{"compound": "stannite Cu2ZnSiS4", "method": "DFT (r2SCAN)", "mean Bader charge (Cu) [e]": 0.53, "mean Bader charge (Zn) [e]": 0.97, "mean Bader charge (Si) [e]": 2.62, "mean Bader charge (S) [e]": -1.17}
{"compound": "Y2Ru3PtSi4", "space_group": "P-4m2", "method": "DFT (r2SCAN)", "nearest neighbours (Ru–Si) [Å]": 2.36, "nearest neighbours (Pt–Si) [Å]": 2.42, "nearest neighbours (Y–Ru) [Å]": 3.14}
{"compound": "RbCe2Cl6", "space_group": "C2/c", "method": "r2SCAN+U", "electron density of states mass [m_e]": 13, "effective density of conduction states at 300 K [per cm³]": 1.1e+21, "distance to the next conduction band of its spin [eV]": 0.00, "distance to the conduction bottom of the other spin [eV]": 0.35, "hole mass [m_e]": 27, "hole density of states mass [m_e]": 12}
{"compound": "BaAs2P", "space_group": "C2/m", "method": "r2SCAN+rVV10", "theoretical least direct gap [eV]": 1.08}
{"compound": "Sc3Se2S", "space_group": "Immm", "method": "DFT (r2SCAN)", "permittivity at 633 nm (ε1)": -4.9, "permittivity at 633 nm (ε2)": 5.8}
{"compound": "Sr2GaRhO5", "space_group": "Cmc21", "method": "DFT (r2SCAN)", "electrons per atom (filled shells, O 2p)": 5.1, "band centre from the valence band top (filled shells, O 2p) [eV]": -3.33}
{"compound": "YAu6Si2", "space_group": "P4/mmm", "method": "DFT (r2SCAN)", "permittivity at 633 nm (ε1)": -6.3, "permittivity at 633 nm (ε2)": 14}
{"compound": "Sc3Ta2NbC6", "space_group": "C2/m", "method": "DFT (r2SCAN)", "plasma frequency [eV]": 3.57, "rms Fermi velocity [×10⁵ m/s]": 6.77, "resistivity times mean free path [×10⁻¹⁶ Ω m²]": 26.8, "lowest plasma frequency [eV]": 3.40, "highest plasma frequency [eV]": 3.68, "resistivity times mean free path along best axis [×10⁻¹⁶ Ω m²]": 25.5}
{"compound": "RhSbSe3", "space_group": "Pnma", "method": "DFT (r2SCAN)", "elastic constant (C11) [GPa]": 55.5, "elastic constant (C12) [GPa]": 34.2, "elastic constant (C13) [GPa]": 27.9, "elastic constant (C22) [GPa]": 126, "elastic constant (C23) [GPa]": 29.1, "elastic constant (C33) [GPa]": 65.8}
{"compound": "EuIn4", "space_group": "C2/m", "method": "DFT (r2SCAN)", "magnetic moment [μB per atom]": 1.42}
{"compound": "CeRh3", "space_group": "Pm-3m", "method": "DFT (r2SCAN)", "states at the Fermi level per eV per atom of its element (Ce 5d)": 0.39, "states at the Fermi level per eV per atom of its element (Ce 4f)": 0.32, "states at the Fermi level per eV per atom of its element (Rh 4d)": 0.66}
{"compound": "RhIrCuGe", "space_group": "F-43m", "method": "DFT (r2SCAN)", "permittivity at 633 nm (ε1)": -3.1, "permittivity at 633 nm (ε2)": 20}
{"compound": "antifluorite Li2Se", "method": "DFT (r2SCAN)", "gap slope with pressure [meV/GPa]": -20.6, "theoretical gap slope with log volume [eV]": 0.73, "theoretical least direct gap slope with log volume [eV]": -4.60, "hydrostatic bulk modulus [GPa]": 35.3}
{"compound": "Pd6InTe2", "space_group": "P-62m", "method": "DFT (r2SCAN)", "states at the Fermi level [per eV per atom]": 0.38}
{"compound": "CuAu6Zn5", "space_group": "Cmmm", "method": "DFT (r2SCAN)", "absorption of a small sphere in water (400 to 700 nm) [μm²/μm³]": 20, "absorption of a small sphere in water (700 to 1350 nm) [μm²/μm³]": 0.86}
{"compound": "Ti4AgIn5", "space_group": "P4/mmm", "method": "DFT (r2SCAN)", "formation energy [eV per atom]": -0.21}
{"compound": "Y4Co2InGe4", "space_group": "C2/m", "method": "DFT (r2SCAN)", "bulk modulus [GPa]": 92}
{"compound": "ZnAu2GeTe4", "space_group": "I-42m", "method": "r2SCAN+rVV10", "absorption of a small sphere in water (400 to 700 nm) [μm²/μm³]": 8.8, "absorption of a small sphere in water (700 to 1350 nm) [μm²/μm³]": 5.6}
{"compound": "ZrRh6Al5", "space_group": "Cmmm", "method": "DFT (r2SCAN)", "colour CIELAB (L*)": 73, "colour CIELAB (a*)": 2, "colour CIELAB (b*)": 2, "colour CIELAB (C*)": 3}
{"compound": "RhAl8", "space_group": "I4/mmm", "method": "DFT (r2SCAN)", "formation energy [eV per atom]": -0.23}
{"compound": "Ba2InTiTe5", "space_group": "Cmc21", "method": "r2SCAN+rVV10", "formation energy [eV per atom]": -1.28}
{"compound": "SrLaPt4", "space_group": "F-43m", "method": "DFT (r2SCAN)", "electrons per atom (filled shells, La 5d)": 2.3, "band centre from the Fermi level (filled shells, La 5d) [eV]": -3.14, "electrons per atom (filled shells, La 4f)": 0.2, "band centre from the Fermi level (filled shells, La 4f) [eV]": -2.51, "electrons per atom (filled shells, Pt 5d)": 9.0, "band centre from the Fermi level (filled shells, Pt 5d) [eV]": -3.31}
{"compound": "C18H8F16I2N4", "space_group": "P-1", "method": "r2SCAN+rVV10", "electron effective mass [electron masses]": 8.90}
{"compound": "defect pyrochlore RbFe2F6", "method": "r2SCAN+U", "formation energy [eV per atom]": -2.75}
{"compound": "La4GeBiTe2", "space_group": "P2/m", "method": "r2SCAN+rVV10", "resistivity times mean free path along worst axis [×10⁻¹⁶ Ω m²]": 35.2}
{"compound": "C8H7CuIN3", "space_group": "P-1", "method": "r2SCAN+rVV10", "distance to the next valence band [eV]": 0.12}
{"compound": "Zn2Ni11O13", "space_group": "Immm", "method": "r2SCAN+U shifted to the HSE06 gap", "onset of direct absorption at 1 per μm [eV]": 4.72, "theoretical onset above band gap [eV]": 0.58, "onset of direct absorption at 10 per μm [eV]": 4.97, "direct absorption at 589 nm [per μm]": 0.00, "efficiency of an ideal solar cell 0.5 μm thick by direct absorption [%]": 0.0}
{"compound": "Hf6CO", "space_group": "P-31c", "method": "DFT (r2SCAN)", "volume [Å³ per atom]": 17.7}
{"compound": "C6H9ClINO", "space_group": "P21/c", "method": "r2SCAN+rVV10", "quadrupole coupling size (N) [MHz]": 1.39, "highest NQR line (N) [MHz]": 1.26, "field gradient Vzz (I) [×10²¹ V/m²]": 113, "field gradient's asymmetry (I)": 0.05, "quadrupole coupling size (I) [MHz]": 1886, "highest NQR line (I) [MHz]": 566}
{"compound": "Rh2AuIn2", "space_group": "P4/mbm", "method": "DFT (r2SCAN)", "absorption of a small sphere in water (400 to 700 nm) [μm²/μm³]": 21, "absorption of a small sphere in water (700 to 1350 nm) [μm²/μm³]": 6.2}
{"compound": "KRaGdWO6", "space_group": "F-43m", "method": "DFT (r2SCAN)", "nearest neighbours (W–O) [Å]": 1.93, "nearest neighbours (Gd–O) [Å]": 2.29, "nearest neighbours (K–O) [Å]": 2.99, "nearest neighbours (Ra–O) [Å]": 2.99}
{"compound": "C15H16N4O4", "space_group": "C2221", "method": "r2SCAN+rVV10 shifted to the HSE06 gap", "refractive index at 589 nm (along a)": 2.07, "refractive index at 589 nm (along b)": 1.90, "refractive index at 589 nm (along c)": 2.12}